Calculated properties

According to PBE0-D3(BJ)//ωB97X-D3(BJ), electron-impact ion-pair formation from gas-phase ZrCl$_{3}$Br giving ZrCl$_{2}$Br⁺ and Cl⁻ (remark: not checked against measurements) has a thermochemical threshold E$_{th}$(0 K) of 9.08 eV.

According to r²SCAN-D4//ωB97X-D3(BJ), the gas-phase dissociative electron attachment e⁻ + IrFCl3 → IrFCl2 + Cl⁻ (remark: not checked against measurements) has a thermochemical threshold E$_{th}$(0 K) of -0.72 eV.

According to PBE0-D3(BJ)//ωB97X-D3(BJ), dissociative electron ionisation of an isolated NbH$_{2}$ molecule into NbH⁺, atomic hydrogen and 2 outgoing electrons (remark: not checked against measurements) has a thermochemical threshold E$_{th}$(0 K) of 9.71 eV.

At the r²SCAN-D4//ωB97X-D3(BJ) level, the gas-phase dissociative ionization e⁻ + TaCl3(NMe2) → TaCl2(NMe2)⁺ + Cl + 2 e⁻ (remark: not checked against measurements) shows a thermochemical threshold E$_{th}$(0 K) of 11.03 eV.

According to CCSD(T)//ωB97X-D3(BJ), the gas-phase dissociative electron attachment e⁻ + SnH2Me → SnHMe⁻ + H (remark: not checked against measurements) has a thermochemical threshold E$_{th}$(0 K) of 1.03 eV.

According to ωB97M-V//ωB97X-D3(BJ), the gas-phase dissociative ionization e⁻ + HfCl3(NEtMe) → HfCl3⁺ + NEtMe + 2 e⁻ (remark: not checked against measurements) has a thermochemical threshold E$_{th}$(0 K) of 12.00 eV.

According to B2GP-PLYP-D3(BJ)//ωB97X-D3(BJ), dissociative attachment (e + Cu(O$_{2}$CH) → O$_{2}$CH⁻ + Cu, gas phase) (remark: not checked against measurements) has a thermochemical threshold E$_{th}$(0 K) of 0.09 eV.

According to PBE0-D3(BJ)//ωB97X-D3(BJ), the gas-phase dissociative electron attachment e⁻ + NFBr2 → NFBr⁻ (as loosely held pieces) + Br (remark: not checked against measurements) has a thermochemical threshold E$_{th}$(0 K) of -0.81 eV.

At the PBE0-D3(BJ)//ωB97X-D3(BJ) level, the gas-phase ion-pair formation e⁻ + Co(CO)2(NO)(NCMe) → Co(CO)2(NO)⁻ + MeCN⁺ + e⁻ (NCMe: acetonitrile) (remark: not checked against measurements) shows a thermochemical threshold E$_{th}$(0 K) of 10.99 eV.

According to PBE0-D3(BJ)//ωB97X-D3(BJ), electron-impact dissociative attachment of OsOF gas forming OsO and F⁻ (remark: not checked against measurements; a ground state's spin is unsure; lacks the spin-orbit correction) has a thermochemical threshold E$_{th}$(0 K) of 2.29 eV.

According to ωB97M-V//ωB97X-D3(BJ), dissociative ionization of gaseous HOCH$_{2}$CH$_{2}$OH by electron impact to give CH$_{2}$CH$_{2}$OH + OH⁺ + 2 e⁻ (parent molecule: ethylene glycol) has a thermochemical threshold E$_{th}$(0 K) of 17.03 eV.

According to PBE0-D3(BJ)//ωB97X-D3(BJ), the gas-phase dissociative ionization e⁻ + MeCN → CH2CN⁺ + H + 2 e⁻ (parent molecule: acetonitrile) has a thermochemical threshold E$_{th}$(0 K) of 14.29 eV.

At the PBE0-D3(BJ)//ωB97X-D3(BJ) level, F⁺ fragment ion production via e⁻ + IrOF → IrO + F⁺ + 2e⁻ in the gas phase (remark: not checked against measurements; a ground state's spin is unsure) shows a thermochemical threshold E$_{th}$(0 K) of 22.43 eV.

According to ωB97M-V//ωB97X-D3(BJ), electron-impact dissociative attachment of CF$_{3}$CH$_{2}$OH gas forming OCH$_{2}$CF$_{3}$ and H⁻ (parent molecule: 2,2,2-trifluoroethanol) (remark: not checked against measurements) has a thermochemical threshold E$_{th}$(0 K) of 3.70 eV.

According to B2GP-PLYP-D3(BJ)//ωB97X-D3(BJ), the gas-phase dissociative ionization e⁻ + Zr(NMe2)(OH) → Zr(NMe2)⁺ (rearranged) + OH + 2 e⁻ (remark: not checked against measurements; a ground state's spin is unsure) has a thermochemical threshold E$_{th}$(0 K) of 11.10 eV.

According to r²SCAN-D4//ωB97X-D3(BJ), the gas-phase dissociative electron attachment e⁻ + WF5(NHtBu) → WF5 + NHtBu⁻ (remark: not checked against measurements) has a thermochemical threshold E$_{th}$(0 K) of 2.79 eV.